Calculated properties

r²SCAN+rVV10 gives polar orthorhombic (Pca21) HfO2 with Ba on 6.25% of the cation sites and compensating vacancies on 3.12% of the O sites ((111) film, in-plane biaxial strain -2%, a single quasi-random Hf30Ba2O62 configuration) (remark: not checked against measurements) a mean static permittivity (at fixed strain) of 20.8, a static permittivity normal to the film (at fixed strain) of 23.3, a mean optical permittivity of 4.71, a static permittivity along the long axis a (at fixed strain) of 18.9, a static permittivity along b (at fixed strain) of 20.2 and a static permittivity along the polar axis c (at fixed strain) of 23.3.
rev-vdW-DF2 gives the band of the antisymmetric C-H stretch of CH3 bonded to Si (6 modes per cell) at the reacting site after the step O-H* + SiMe3(NMe2) → O-SiMe3* + HNMe2 on hydroxylated bixbyite Y2O3(111) surface with 3.1 bridging OH/nm² (supercell cross-section 1.9 nm²) (remark: not checked against measurements; the product may have lower forms) an infrared intensity (per cell, field normal to the surface) of 29 km/mol.
rev-vdW-DF2 gives IrO2 adsorbed on the Ir(100) surface (remark: this method missed its lab check) an adsorption energy (negative if bound) of -4.99 eV and a formation energy (against Ir(s), H2O(g) and H2(g)) of 1.30 eV.
optB86b-vdW gives the PtSe2/In2Te3 heterobilayer with polar α-In2Se3-type In2Te3 (2×2 overlayer on a (√3×√3)R30° polar substrate strained to fit, octahedral side up, substrate P↓ (away from PtSe2)) (remark: not checked against measurements) a conduction band offset (PtSe2's edge minus the polar layer's) of 0.557 eV and a conduction band edge of PtSe2 relative to the vacuum below the polar layer of -3.547 eV.
PBEsol on HSE06 geometries gives iridium incorporated on the silicon sublattice (IrSi) in β-trisilicon tetranitride (charge -2, spin 1/2, about C1 symmetry, nucleus: N with 3 Si at 1.73 to 1.78 Å, 3.09 Å from the atom with the most spin) (remark: the ground state is unsure) an isotropic ¹⁴N hyperfine coupling a of 14.0 MHz, an axial ¹⁴N hyperfine coupling b (A∥ = a + 2b) of 2.27 MHz, a quadrupole coupling eQVzz/h of ¹⁴N of -1.96 MHz and a net spin on the atom (in its Voronoi cell) of 0.060 electrons.
r²SCAN with HSE06 band edges gives manganese incorporated on the aluminum sublattice (MnAl) in aluminium nitride (dopant-favourable growth limit, (Δμ_Mn, Δμ_Al) = (-0.43, -2.23) eV with respect to the elements) (remark: not checked against measurements) a formation energy with Fermi level at valence band top (charge +2) of -1.53 eV, a formation energy with Fermi level at valence band top (charge +1) of -0.34 eV, a formation energy with Fermi level at valence band top (charge 0) of 1.47 eV, a formation energy with Fermi level at valence band top (charge -1) of 4.16 eV, a formation energy with Fermi level at valence band top (charge -2) of 10.35 eV and a formation energy with Fermi level in mid gap of 1.36 eV.
r²SCAN predicts that O-site N in amorphous Ga-Zn mixed oxide ([Ga]:[Zn] = 5:1) (at the position of a host O atom formerly bound to Ga (1.84 Å), Ga (1.86 Å) and Ga (2.01 Å)) (remark: a learned potential made the glass; not checked against measurements, and a related check on crystals missed; a single hole may be bound too weakly; one site in one model; may include the glass's own relaxation; includes a lasting rearrangement of the glass) has a transition level below conduction band (+1/0) of 1.83 eV and a transition level above valence band (+1/0) of 0.57 eV.
DD-r²SCAN gives Os on Ti's site in rutile TiO2 in P42/mnm (net spin 0 μB at charge +4 and 1 μB at charge +3) (remark: an unsure charge correction; depends on the cell's size; such values missed their lab check) an emission width at 0 K (electron capture at charge +4) of 0.52 eV.